At the HSE06 level, niobium vanadium silicide (Nb$_4$V$_2$Si$_5$) (Ibam) (r2SCAN-relaxed structure, c < a < b) shows a Sharvin conductance per unit area through the (111) plane of 0.424 ×10¹⁵ S/m². According to optB88-vdW//r2SCAN+rVV10, the reaction Ru(C6H6)(chd) → Ru(C6H6)* + chd (Ru(C6H6)(chd) = (benzene)(1,3-cyclohexadiene)ruthenium) at a full inhibitor layer of bis(dimethylamino)dimethylsilane (bound by SiMe2(NMe2)2 + H* → SiC4H12N* + C2H7N; 2.1 per nm²) on a-SiO$_2$ with a surface OH coverage of 4.1 per nm² (cell footprint 1.45 nm²) (remark: not checked against measurements; from a constrained structure, not a true saddle; includes a rearrangement of the surface; one patch of a glass that a learned potential made; the constraint may raise the top; the products lie above the transition state; the slab has a lower form) has a TS energy relative to separated reactants of 2.51 eV and an E$_{TS}$(inhibited) − E$_{TS}$(uninhibited), each at its best site of 2.17 eV. At the scalar-relativistic Hartree-Fock level, an isolated Te⁰–Hg⁰ atom pair (state: lowest found, energy reference: free atoms) (remark: not checked against measurements) shows an E$_{int}$ at R = 2.6 Å of 0.383 eV. According to vdW-DF2, MeCHO adsorbed on bare Ru(0001) (intact molecule, surface coverage 0.99 nm^-2) (remark: the same calculation in r2SCAN+rVV10 missed its lab check; at best metastable, as a reacted form is lower in r2SCAN+rVV10) has an adsorbate binding energy E$_b$ (more negative = stronger binding) of -0.41 eV. At the rev-vdW-DF2 level, an Rh(110) substrate with a pseudomorphic Au coating (remark: the same calculation in r2SCAN+rVV10 missed its lab check on wetting) shows a wetting energy per atom for monolayer 1 (relative to unstrained bulk metal, negative if wetting is favorable) of -0.58 eV, an energy cost per atom of growing monolayer 2 from strain-free bulk metal of -0.01 eV, an energy cost per atom of growing monolayer 3 from strain-free bulk metal of 0.03 eV, an areal energy cost of depositing the first monolayer from the bulk metal (negative if favorable) of -0.90 J/m^2, a mean adatom binding energy in the first ML, gas-phase atom reference (positive = bound) of 3.95 eV and a first-monolayer subsurface energy relative to the surface overlayer, per atom (negative if burial is favoured) of 1.11 eV. At the ωB97M-V//ωB97X-D3(BJ) level, gaseous Ni(PF3)3 (name: tris(trifluorophosphine)nickel) shows a cation relaxation energy (E$_{relaxed}$ − E$_{neutral}$ geometry) of -0.91 eV and an anion relaxation energy (E$_{relaxed}$ − E$_{neutral}$ geometry) of -0.43 eV. According to ωB97M-V//ωB97X-D3(BJ), the gas-phase dissociation SnH2(vinyl)⁺ → SnH2⁺ (as loosely held pieces) + C2H3 (remark: not checked against measurements) has a D(0 K) of 2.82 eV. At the r2SCAN+rVV10//rev-vdW-DF2 level, the dissociation of adsorbed OH into adsorbed H and O on Al/Co-terminated CoAl(110) (remark: not checked against measurements; the slab's lower magnetic state isn't used) shows a reaction energy E$_{rxn}$, non-interacting separate adsorbates of -0.60 eV. According to ωB97M-V//r2SCAN+rVV10, HCl adsorbed on hydroxylated α-Al2O3(1-102), with 4.1 terminal OH and 4.1 bridging OH per nm² (coverage 0.82 per nm², reacted: split into Cl (on Al) and H (on O), 1 Cl-H bond opened) (remark: not checked against measurements) has a reactive adsorption energy from the gas (negative if exothermic) of -2.06 eV. According to scalar-relativistic LDA, an isolated Sc⁰–Ru⁰ atom pair (state: lowest found, energy reference: free atoms) (remark: not checked against measurements) has an E$_{int}$ at R = 0.6 Å of 899.5 eV, an E$_{int}$ at R = 0.7 Å of 518.4 eV, an E$_{int}$ at R = 0.8 Å of 292.8 eV, an E$_{int}$ at R = 0.9 Å of 167.7 eV, an E$_{int}$ at R = 1 Å of 97.11 eV and an E$_{int}$ at R = 1.1 Å of 55.49 eV. At the B3LYP-D4/C-PCM level, Si(OH)$_3$-SiH$_3$ + OH⁻ + N(CH$_3$)$_4$⁺ (aqueous Si–Si cleavage, Si cluster model) (with 3 extra water molecules treated explicitly, 1 mol L⁻¹ preassembled etchant, via an associative pathway) (remark: this method missed its lab check) shows a Gibbs free energy increase at 25 °C between the two points that define the ωB97M-V barrier of 69.1 kJ mol⁻¹. At the DD-r2SCAN level, Rh$_{Hf}$ in monoclinic HfO$_2$ (total magnetization (μB): 3 for q = +2, 2 for q = +1) (remark: the same atoms are lower as another defect; the spin is unsure; a lower electronic state was found; such values missed their lab check) shows a ħΩ (charge +2, +2/+1 configuration coordinate) of 27 meV, a structural relaxation energy of the q = +1 state from the atomic positions of the q = +2 state of 1.24 eV, a Huang-Rhys parameter for charge state +1, from the relaxed geometry of charge state +2 of 36, a ħΩ (charge +1, +2/+1 configuration coordinate) of 30 meV and a PL FWHM (0 K, electron capture, initial charge +2) of 0.53 eV.